compound	symmetry	system	theory	remark	result	expt.
Ti₃Mo₃Co₇	R3m, no. 160	-	PBEsol	-	cell volume per atom 12.3 Å³ per atom	-
HfO₂	C2/m, no. 12	(100) plane strained biaxially by +1.6%	r2SCAN	-	average of the two in-plane principal stresses (tension taken as positive) 4.533 GPa	-
Co₃GeSi₂	Cmmm, no. 65	-	LDA	-	calculated E_g 0.00 eV	-
VNb2GeSi5	I4mm	at 6 GPa	WC	-	calculated E_g 0.00 eV	-
4H-SiC	P63mc	started as P63mc (form 1)	GFN1-xTB (tight binding)	-	energy relative to the R3m phase 5.70 meV per atom	-
GeTe	Ibam, no. 72	-	r2SCAN+rVV10	-	ΔH_f 0.11 eV atom⁻¹	GeTe (R3m): formation enthalpy = -33.5 kJ/mol
Mg2ZnCl6	C2/m	-1% biaxial strain in the (100) plane	PBE+D3(BJ)	-	static relative permittivity 6.5	-
Cu₂SiO₄	Fd-3m, no. 227	-	PBEsol	-	magnetic moment 0.29 μB/atom	-
ordered Mg₀.₂₅Zn₀.₇₅O	Pmm2, no. 25	-	r2SCAN	doubtful	directionally averaged hole effective mass (harmonic mean) 0.722 m_0	-
YScAlN₃	P3m1, no. 156	(10-10) plane strained biaxially by -2.4%	PBEsol	-	cell volume per atom 10.9 Å³ per atom	-
RhSb₃	Im-3, no. 204	-	PET-OMAD-S (machine-learned potential)	-	G_H 51.06 GPa; Hill-averaged Young's modulus 128.6 GPa; c11 176.6 GPa; c12 45.13 GPa; c44 43.08 GPa; Poisson's ratio (Hill) 0.259	-
HfFe₂	Fd-3m, no. 227	-	PBEsol	-	ΔH_f -0.37 eV atom⁻¹	-
Li2La2Ti3S10	I4/mmm	at 4 GPa	PBEsol	-	lattice parameter along the a axis 4.697 Å; c lattice constant 27.62 Å; theoretical density 4.119 g cm⁻³; average nearest-neighbor distance ⟨d_NN⟩ 2.383 Å; mean first-shell distance at the S site 2.345 Å	-
MgCo3O4	Pmm2	at 10 GPa	PBEsol	-	cell volume per atom 9.8 Å³ per atom	-
Sn3SiSe8	P-3m1	-	PET-MAD-S 1.6+D3(BJ) (machine-learned potential)	-	cell volume per atom 24.8 Å³ per atom	-
Sr₃GeS	P3m1, no. 156	(0001) plane strained biaxially by +3%	PBEsol	-	strain energy E_s 9.228 meV per atom; average of the two in-plane principal stresses (tension taken as positive) 1.638 GPa	-